r2SCAN+rVV10 on rescaled r2SCAN geometries gives Ar bound to the Ir vacancy in IrSi (iridium monosilicide) in Pnma (Ar next to 1 Ir and 5 Si, host Si displaced off the lattice sites) (remark: not checked against measurements; the small cell strains the interstitial, raising its energy) a vacancy trapping energy of interstitial argon neglecting zero-point energy (positive when trapping is favorable) of 2.32 eV and an energy released when the vacancy captures an interstitial Ar atom (positive if exothermic, with r²SCAN zero-point correction) of 2.32 eV.
r2SCAN+rVV10//rev-vdW-DF2 gives HCN adsorbed on Si-terminated NbSi2(10-12) precovered with 3.9 Si per nm² (1.53 nm² cell) (remark: the same calculation in rev-vdW-DF2 missed its lab check on clean surfaces; the search may have missed a lower arrangement of the layer) an adsorption energy ΔE_ads (exothermic negative) of -1.69 eV.
r2SCAN+rVV10 gives a surface Hf atom (bonded to 6 O and H; 1.4 Å below the adsorbate-free surface's top heavy atom) beside intact adsorbed SiH3(NiPr2) on clean monoclinic HfO2(-111) surface (coverage 0.76 per nm²) (remark: at best metastable, as a reacted form is lower) a smallest bonded Hf–O distance of 2.09 angstrom, a maximum Hf–O bond length of 2.15 angstrom and a Hf-H bond distance of 2.16 angstrom.
RPBE gives Si diffusion along the Σ3(112)[1-10] symmetric tilt GB in fcc Rh (remark: the same calculation in r2SCAN missed its lab check) an excess energy of Si on a substitutional site over the most favorable Si configuration there of 0.00 eV, an excess energy of the Si_Rh–V_Rh defect complex over the most favorable Si state there of 1.17 eV and an energy penalty for Si as an interstitial or interstitialcy relative to its most stable state there of 0.28 eV.
r2SCAN meta-GGA gives a Zn atom (bonded to 4 O; 3.39 Å from the defect) at interstitial H (charge -1; as H on metal; nearest metals In at 1.8 Å, Zn at 2.4 Å, Zn at 2.5 Å, In at 2.8 Å and Zn at 3.0 Å) in amorphous phase of In-Ga-Zn-O with 2:1:3 cation stoichiometry (remark: not checked against measurements; a learned potential made the glass; usually not the lowest form at this charge; without the cell's charged background, about 0.2 eV higher per unit of positive charge; with the core hole its sign may differ) an initial-state ΔBE(Zn 1s) vs. the Zn mean in the defect-free film of 0.03 eV and a Zn 1s binding energy shift in the initial-state approximation, relative to the same atom without the defect of 0.18 eV.
r2SCAN+rVV10 gives an isolated slab of 10 cation layers cleaved from bulk rutile TiO2 (P42/mnm) along the (001) plane (2×2 cell, with 8 HF taken up on each face per 84 Å² cell) (remark: not checked against measurements; sensitive to the arrangement of H) a cation interlayer relaxation Δd_7,8 vs. bulk (counted from the higher-E_vac surface) of 2.1 %, a cation interlayer relaxation Δd_8,9 vs. bulk (counted from the higher-E_vac surface) of -1.8 % and a cation interlayer relaxation Δd_9,10 vs. bulk (counted from the higher-E_vac surface) of 1.8 %.
DFT (PBEsol) predicts that interstitial S in rutile germanium(IV) oxide (in the lowest form on its migration path) (remark: a rival form or path lies close; not checked against measurements) has a defect relaxation volume for q = 0 of 23.0 Å3.
r2SCAN with semicore states gives a Ga atom (bonded to 4 O at 1.83 to 1.94 Å) in amorphous phase of In-Ga-Zn-O with 1:3:2 cation stoichiometry (defect-free, quenched sample 6) (remark: such values missed their lab check; a learned potential made the glass) a ⁷¹Ga quadrupolar coupling constant C_Q of 23.5 MHz.